DFT results

hexagonal caesium dichlorobromide (space group P63/mmc), +2% biaxial strain in the (0001) plane
functional: GLLB-SC
calculated E_g^dir: 4.744 eV

hexagonal V2AlN (space group P63/mmc)
functional: PET-OMat-S (machine-learned potential)
Voigt–Reuss–Hill shear modulus: 108.2 GPa
Young's modulus (Voigt–Reuss–Hill average): 265.6 GPa
single-crystal elastic constant C11: 287.1 GPa
single-crystal elastic constant C12: 55.29 GPa
single-crystal elastic constant C13: 122.0 GPa
single-crystal elastic constant C33: 307.9 GPa

orthorhombic ZrSnTe4 (space group Cmc21), +2.25% uniaxial strain along [010]
functional: rev-vdW-DF2
volume per atom: 32 Å³ per atom

monoclinic C16H24Cl4CuN2 (space group C2)
functional: N12
remark: doubtful: it includes the strain energy of another functional's geometry
ΔH_f: -0.2 eV/atom

hexagonal chromium diphosphide (space group P-6m2)
functional: vdW-DF
lowest optical phonon frequency at Γ (imaginary shown as negative): 283.4 cm^-1

tetragonal Ta4N5 (space group I4/m)
functional: LDA
remark: doubtful: it includes the strain energy of another functional's geometry
ΔH_f: -1.5 eV/atom

tetragonal NbMo8 (space group I4/mmm), +1% biaxial strain in the (001) plane
functional: PBEsol
volume per atom: 16 Å³ per atom

cubic TiTaWCo (space group F-43m)
functional: r2SCAN+SOC
calculated band gap: 0.0 eV